DFT results

Calculations on trigonal As₂Ga₃Sb in P3m1, #156 (with the lattice vectors of In₃As₂Sb) with PBEsol yield an elastic constant C44 of 24.43 GPa, a ν (Hill average) of 0.035, an aggregate compressional wave velocity VP of 3.452 km s⁻¹, a transverse wave speed cT in a polycrystalline solid of 2.397 km s⁻¹ and a θD^el of 248.7 K.

With PBE, we obtain for tetragonal CrN₃TiZr in I4mm, #107 an electronic DOS in a window of about ±0.2 eV centered on the Fermi energy of 0.399 states/eV per atom and a near-EF spin polarization of 0.13 %.

With rSCAN, we obtain for 2H-carborundum in P6₃mc, #186 (+0.75% equibiaxial strain in (0001)) a computed lowest direct bandgap of 4.376 eV. In the lab, unstrained SiC (cubic, F-43m) shows a smallest direct gap of 6.0 eV (300 K).

Calculations on rhombohedral lanthanum zinc titanate in R3̄, #148 (-1% equibiaxial strain in (0001)) with PBEsol (remark: doubtful) yield a directionally averaged hole effective mass (harmonic mean) of 0.883 mₑ.